- 2H-AlN, nearest-neighbor Hf<sub>Al</sub>–V<sub>N</sub> pair, charge 0, spin 1, about Cs symmetry, nucleus: N with 4 Al at 1.87 to 1.91 Å, 3.57 Å from the atom with the most spin, mean of 2 alike: r²SCAN on HSE06 geometries ¹⁴N nuclear quadrupole coupling constant -0.16 MHz, Voronoi spin population of the atom 0.061 electrons
- reaction of adsorbed cyclo[CCCH<sub>2</sub>CH<sub>2</sub>CCH(O)CH<sub>2</sub>CH<sub>2</sub>] with adsorbed O to adsorbed cyclo[CCCH<sub>2</sub>CH<sub>2</sub>CH(O)CCH<sub>2</sub>CH] and OH on Ir(100): rev-vdW-DF2 r(C···H) of the scissile bond in the transition structure 1.62 Å, r(H···O) of the newly forming bond in the transition structure 1.06 Å, imaginary frequency of the transition state (magnitude, rigid slab) 243 1/cm, Bader charge on the adsorbate in the transition state (net) -1.37 e, ZPE correction to E<sub>a</sub>,fwd -0.14 eV
- rock-salt AlN with 12.5% of the cations replaced by Ca and 4.17% of the N atoms removed for charge neutrality, zero stress, one Al<sub>42</sub>Ca<sub>6</sub>N<sub>46</sub> special quasirandom structure (SQS): HSE06 on r²SCAN+rVV10 geometries (remark: not checked against measurements) valence band top measured from that of the wurtzite phase, using anion alignment 0.31 eV, ΔCBM vs. wurtzite, anion alignment 1.35 eV
- hydroxylated hexagonal La2O3(0001), with 10.0 OH per nm², C atom (in C6H17N2OZr; bonded to 3 H and C; one of 2 alike) of the adsorbed product of the step O-Zr(NEtMe)3* + H2O → O-Zr(NEtMe)2(OH)* + HNEtMe (earlier: Zr(NEtMe)4 binds at O-H and loses NEtMe as HNEtMe), coverage 0.83 per nm²: r²SCAN ΔSCF on r²SCAN+rVV10 geometries (remark: not checked against measurements; one of several forms of this termination; the surface is metastable, as it has a lower form; the product may have lower forms; a little less sure, as it converged slowly) shift in C 1s core-electron binding energy from that of C bonded to 3 H and C in gas-phase Zr(NEtMe)4 -1.16 eV, final-state (screening) part of the C 1s shift (relative to C bonded to 3 H and C in gaseous Zr(NEtMe)4) -0.75 eV
- C–H bond cleavage in adsorbed cyclopentadienyl to give cyclo[CCHCHCHCH]* + H* on Al/Ru-terminated RuAl(110): harmonic transition-state theory on RPBE//rev-vdW-DF2 log10 k<sub>fwd</sub> (s⁻¹) at 200 °C 8.4, log10 k<sub>fwd</sub> (s⁻¹) at 300 °C 9.2, log10 k<sub>fwd</sub> (s⁻¹) at 400 °C 9.8, log10 k<sub>b</sub> (s⁻¹ per site, unit coverages) at 300 °C 8.5
- bare Cu<sub>2</sub>O (111) substrate, C atom (in C5HF6O2; bonded to H and 2 C) of reacted hexafluoroacetylacetone (enol) (split into C5HF6O2 (on Cu) and H (on O)), coverage 0.81 × 10¹⁴ cm⁻²: r²SCAN ΔSCF on r²SCAN+rVV10 geometries (remark: not checked against measurements; another termination may be more stable; the surface is metastable, as it has a lower form; includes a rearrangement of the slab; other products may be lower) initial-state part of the C 1s shift (relative to C bonded to H and 2 C in gaseous Hhfac) -0.03 eV
- a-GaZnO (Ga:Zn = 1:2), O atom (bonded to 4 Zn; 3.63 Å from the defect) at interstitial H (charge -1; as a hydroxyl; nearest metals Zn at 2.2 Å, Zn at 2.4 Å, Zn at 2.4 Å, Zn at 2.4 Å and Zn at 2.7 Å): r²SCAN (remark: not checked against measurements; a learned potential made the glass; metals trap two of the electrons, and in HSE06 such forms are almost never as stable as charge +1; includes a lasting rearrangement of the glass; without the cell's charged background, about 0.2 eV higher per unit of positive charge; with the core hole its sign may differ) ΔE<sub>B</sub>(O 1s, initial state) with respect to the pristine-film O average -0.49 eV, initial-state contribution to the O 1s binding energy shift, referenced to the same atom with no defect present -0.41 eV
- pristine (010) facet of Pnma NiSi (smallest lattice constant b), C atom (in C4H9S; bonded to 2 H and 2 C; one of 2 alike) of reacted BuSH (split into C4H9S (on Si) and H (on Si)), coverage 0.89 × 10¹⁴ cm⁻²: PBEsol ΔSCF on r²SCAN+rVV10 geometries (remark: not checked against measurements; the thin slab distorts; the surface is metastable, as it has a lower form; other products may be lower; the hole is probably overscreened in this small cell) core-level C 1s binding-energy shift (relative to C bonded to 2 H and 2 C in gaseous BuSH, the higher in binding energy of 2 such, after adding the adsorbate-free surface's work function) -1.01 eV
- 3C-SiC [F-43m], Sc on Si's site, in its lowest form at each charge: r²SCAN (remark: not checked against measurements) relaxation volume in charge state 0 9.4 Å3, dE_f/dε for biaxial strain in the (001) plane, tension positive, q = 0 -180 meV/%, rate of change of the formation energy with uniaxial-stress tensile strain along [110], q = 0, lowest value over orientations -97 meV/%, maximum ∂E<sub>form</sub>/∂ε over orientations, uniaxial tension along [110] with lateral relaxation, charge state 0 -94 meV/%
- clean Si(001)-2×1, with its top layer of Ge, reaction Al (second layer) + Ge (top layer) → Al (top layer) + Ge (second layer) (direct exchange between the top two layers; the two bonded atoms swap places directly, with no adatom or vacancy to help), 2.36 nm² cell: r²SCAN+rVV10 (remark: not checked against measurements; the reference surface relaxed to a lower form) energy of the products relative to the reactants -0.31 eV, best-site reaction energy to the product, among the sites sampled -0.40 eV
- F-terminated Ge(111) (one F per surface Ge atom), etch step (*Ge)2GeF2 + H(g) → (*Ge)GeHF2 + *Ge• (H• breaking the Ge-Ge back bond; once the site has reacted with 1 F2), computational cell spanning 1.25 nm² in the surface plane: r²SCAN+rVV10 (remark: an adsorbed atom starts beneath the surface; its k-points omit Γ, so the gap may be too wide) position of the slab's highest filled level prior to reaction, with the vacuum level set to zero -7.59 eV, energy of the lowest unoccupied state of the initial slab, referenced to vacuum -6.09 eV
- bare MgO (100) substrate, Si atom (bonded to 2 H and 2 N, and to O of the surface) of intact adsorbed SiH2(NEt2)2, coverage 0.57 × 10¹⁴ cm⁻²: r²SCAN ΔSCF on r²SCAN+rVV10 geometries (remark: its lab check passed, but had no case like this) Si 2p3/2 binding energy (referenced to the vacuum level of the adsorbate-free surface, calibrated to one measured line) 105.31 eV
- monoclinic HfO2(001) on amorphous SiO2, O atom (bonded to 2 Hf at 1.90 to 1.92 Å with an angle of 141°; 2.7 Å from the defect's centre; 0.7 Å into the monoclinic HfO2 from the interface) at an O vacancy (charge 0; 3.4 Å into the monoclinic HfO2 from the interface) in a stack: PBEsol ΔSCF on HSE06 geometries (remark: atoms' shifts narrowly missed their lab check; one small model of the interface) O 1s binding energy shift with respect to the same atom without the defect -0.02 eV, initial-state contribution to the O 1s core-level shift relative to the same atom without the defect 0.09 eV, contribution of final-state screening to the oxygen 1s XPS shift compared with the same atom without the defect -0.11 eV
- gallium aluminum nitride GaAl<sub>7</sub>N<sub>8</sub> [Cm, monoclinic], Sc<sub>Ga</sub>, ordered alloy: r²SCAN with HSE06 band edges + a polaron self-interaction correction (remark: less sure for a partly filled d or f shell; the host's gap may be too narrow) (+/0) charge transition level above the VBM 0.14 eV, (+/0) charge transition level below the CBM 5.09 eV
- Si(100)-(2×1):H,OH with one of each on every dimer and all OH along the same edge of the row, Si atom (in Cl2Si; bonded to 2 Cl, and to O and Si of the surface) of reacted SiCl2 (turned into Cl2HOSi (with OH from the slab, on Si)), coverage 0.85 × 10¹⁴ cm⁻²: HSE06 ΔSCF on r²SCAN+rVV10 geometries (remark: its lab check passed, but had no case like this; the surface is metastable, as it has a lower form; other products may be lower) Si 2p3/2 binding energy (referenced to the vacuum level of the adsorbate-free surface, calibrated to one measured line) 106.61 eV, Si 2p3/2 core-level shift with respect to the substrate line 2.93 eV
- wet-chemical oxidation of silicon by an aqueous HF/H<sub>2</sub>O<sub>2</sub> mixture as modeled at the Si-Si bond of the Si(SiH<sub>3</sub>)<sub>3</sub>-SiH<sub>3</sub> cluster, 3 more H2O in the explicit shell, preassociated etchant at 1 mol/L, alternative to the lowest route, oxidation in one elementary step: ωB97M-V/C-PCM//B3LYP-D4 (remark: this method missed its lab check) Δ‡G at 25 °C (greatest increase from the reactants or any preceding local minimum) 133.7 kJ mol⁻¹
- Ru(0001) with 0.25 ML of O in hcp hollows, (2×2), band of the symmetric Ru-O stretch of O bonded to three Ru (4 modes per cell), cell covering 1.0 square nanometres: GGA-PBEsol average length of the stretching bonds 1.995 Å
- bilayer of α-In2Se3-type In2Te3 (fourfold side up) on α-In2Se3-type In2Te3 (fourfold side down) in AbBcA BcAaB stacking, stacking sequence read from the bottom up, capital letters denote anions: rev-vdW-DF2 (remark: not checked against measurements; a layer's own planes slip at some shifts, so it may keep its form only by symmetry; sensitive to the choice of valence shells) d<sub>int</sub> (distance between the layers' facing atomic planes) 2.831 Å
- a free-standing (001) film of 6 cation layers cut from antipolar orthorhombic (Pbca) ZrO2, indexed on a 10.1 × 5.3 × 5.1 Å cell, bare, doped with 1 Ge for Zr per 53 Å² cell, dopants in the outermost cation layer: r²SCAN on r²SCAN+rVV10 geometries (remark: not checked against measurements) Ge doping energy ΔE with uptake of GeO<sub>2</sub> (rutile) and release of ZrO<sub>2</sub> (monoclinic) -0.106 eV per Ge, vacuum-level offset of the doped film minus that of the undoped film (dopant-side face relative to the opposite face) 0.30 eV
- clean GaN(10-10), reaction NH2N(CH3)2(g) → NH2* + N(CH3)2* (dissociative adsorption; NH2 goes to the N atom and N(CH3)2 to the Ga atom) at two top atoms that face each other across a trough (bare Ga and bare N), 1.32 nm² cell: transition-state theory on HSE06-D3(BJ)//r²SCAN+rVV10 (remark: r2SCAN+rVV10 missed its lab check on barriers) log₁₀ of the rate of crossing the barrier from the gas, per free site, in s⁻¹, at p = 1 Torr and T = 700 °C -1.8, log₁₀ of the rate of crossing the barrier from the gas, per free site, in s⁻¹, at p = 1 Torr and T = 900 °C -1.2, log₁₀ of the rate of crossing the barrier from the gas, per free site, in s⁻¹, at p = 1 Torr and T = 1100 °C -0.7, common logarithm of the rate constant in s⁻¹ for the adsorbed reactant to cross the barrier at 700 °C 0.3, common logarithm of the rate constant in s⁻¹ for the adsorbed reactant to cross the barrier at 900 °C 2.8, common logarithm of the rate constant in s⁻¹ for the adsorbed reactant to cross the barrier at 1100 °C 4.6
- baddeleyite-type HfO<sub>2</sub>, nearest-neighbor N<sub>O</sub>–Zr<sub>Hf</sub> pair, charge 0, spin 1/2, on the O site with 3 Hf at a mean 2.08 Å, about C1 symmetry, nucleus: Zr with 6 O at 2.04 to 2.25 Å and 1 N at 2.19 Å, part of the defect, 2.19 Å from the atom with the most spin: DD-PBE0 on HSE06 geometries (remark: this charge is never the stable one; the isotropic part lacks core polarization) ⁹¹Zr anisotropic hyperfine coupling constant b (A∥ = a + 2b) 0.56 MHz
- Li/Si co-doped rocksalt AlN with 4.17% Li and 8.33% Si on the cation sites, zero stress, one Al<sub>42</sub>Si<sub>4</sub>Li<sub>2</sub>N<sub>48</sub> special quasirandom structure (SQS): r²SCAN (remark: not checked against measurements) lattice parameter a 4.031 Å
- β-Si3N4 [P63/m], interstitial C, charge -2: HSE on-site spring constant k<sub>min</sub> of carbon in the most compliant direction 22.8 eV/Å², on-site force constant of C along the intermediate principal axis 36.3 eV/Å², on-site force constant of C along the stiffest direction 39.0 eV/Å²
- a-InZnO (In:Zn = 2:1), O atom (bonded to 1 In and 3 Zn; 2.87 Å from the defect) at interstitial H (charge -1; as a hydroxyl; nearest metals Zn at 2.5 Å, Zn at 2.6 Å, Zn at 2.6 Å, In at 2.7 Å and In at 2.8 Å): r²SCAN (remark: not checked against measurements; a learned potential made the glass; it may ionize in a larger cell; metals trap two of the electrons, and in HSE06 such forms are almost never as stable as charge +1; without the cell's charged background, about 0.2 eV higher per unit of positive charge; with the core hole its sign may differ) ΔE<sub>B</sub>(O 1s, initial state) with respect to the pristine-film O average 0.17 eV, initial-state contribution to the O 1s binding energy shift, referenced to the same atom with no defect present -0.13 eV
- O vacancy near the interface of SiO<sub>2</sub> on the polar faces of 4H-SiC, 5.0 Å into a-SiO<sub>2</sub> from interface 1 (a-SiO<sub>2</sub> on Si-face (0001) 4H-SiC): TASK (remark: one site in one model; shallow levels aren't counted) thermodynamically stable charge state over the entire 4H-SiC band gap 0.00 e
- (101) face of alpha-cristobalite SiO<sub>2</sub> carrying 4.9 hydroxyls per square nanometre as single silanols, O atom (in CHNiO2; bonded to C and Ni; one of 2 alike) of the adsorbed product of the step O-Ni(C5H5)* + HCOOH → O-Ni(O2CH)* + CpH (earlier: NiCp2 binds at O-H and loses Cp as CpH), coverage 0.61 × 10¹⁴ cm⁻²: r²SCAN on r²SCAN+rVV10 geometries (remark: the product may have lower forms) initial-state Bader charge of O (no core hole) -1.17 e, Bader atomic charge q(O) in the core-hole final state, hole charge counted -0.68 e, extra electrons in the adsorbate's Bader volumes with the core hole relative to the ground state (overestimate of charge transfer) 0.23, peak-to-peak variation of the initial-state oxygen 1s shift among like atoms 0.12 eV
- reaction HI* → H* + I* on Si-terminated CoSi<sub>2</sub>(111) precovered with 7.2 I per nm², 1.12 nm² of surface per periodic cell: optB88-vdW//rev-vdW-DF2 (remark: not checked against measurements) reaction energy E<sub>rxn</sub>, non-interacting separate adsorbates -0.57 eV
- decomposition of adsorbed SiH<sub>2</sub>Cl<sub>2</sub> to adsorbed SiH<sub>2</sub>Cl and adsorbed Cl on silicon-terminated TaSi<sub>2</sub>(10-12) with 11.8 preadsorbed silicon atoms per square nanometer, 1.53 nm² of surface per periodic cell: harmonic transition-state theory on RPBE//rev-vdW-DF2 (remark: the reactant is unbound in this method, so this means little) log10 k<sub>fwd</sub> (s⁻¹) at 200 °C 3.3, log10 k<sub>fwd</sub> (s⁻¹) at 300 °C 4.8, log10 k<sub>fwd</sub> (s⁻¹) at 400 °C 5.9
- Ag at the Cu/α-Al<sub>2</sub>O<sub>3</sub> coincidence phase boundary, (111) plane of Cu against the O-terminated (0001) plane of α-Al<sub>2</sub>O<sub>3</sub>, areal solute density 1/0.72 nm⁻², commensurate 13:4 surface cells, θ = 13.9°, ε(Al<sub>2</sub>O<sub>3</sub>) = -4.2%, -4.2%: RPBE (remark: the same calculation in r2SCAN missed its lab check; an idealized interface, with no sites tried inside the Al2O3; the host has moments that may be an artifact; the conductor would break within itself first; the fracture surfaces are metastable; the bare oxygen-rich face may have a lower form) ΔW<sub>sep</sub> per solute atom (Rice-Wang), solute on the Cu fracture surface, negative for embrittlement -0.70 eV
- otherwise bare InN(10-10), reaction NH2* → NH* + H* (decomposition of an adsorbed fragment; the group's H moves to a surface N atom that is three or more bonds from its site, and its N atom bonds to a surface In atom that is two bonds from its site) at two bonded surface atoms (In-NH2 and N-H), cell cross-section 1.61 nm² parallel to the surface: transition-state theory on rev-vdW-DF2//r²SCAN+rVV10 (remark: r2SCAN+rVV10 missed its lab check on barriers; the surface rearranged as it relaxed) log10 of the rate constant in s⁻¹ at 400 °C 3.6, log10 of the rate constant in s⁻¹ at 550 °C 5.3, log10 of the rate constant in s⁻¹ at 700 °C 6.5
- a-In–Ga–Zn–O with cation ratio In:Ga:Zn = 3:1:1, Ga atom (neighbours O at 1.82, 1.84, 1.84 and 1.88 Å; nearest metal Ga at 3.08 Å), defect-free quenched configuration #6: r²SCAN ΔSCF (remark: not checked against measurements; a learned potential made the glass) Ga 2p core-level shift (CLS) from the mean Ga binding energy in the pristine film -0.23 eV
- borosilicate glass with four B to 15 Si (modelled as Si30B8O72), reaction B-O + H2 → B-H + H-O of one molecule with one B-O bond, at the bond with the lowest transition state found: r²SCAN+rVV10 (remark: barely checked against measurements; the glass is a bond-switching model; probably about 0.2 eV too low, to judge by coupled cluster on molecules) activation energy relative to the molecule's lowest-energy state next to the bond 1.86 eV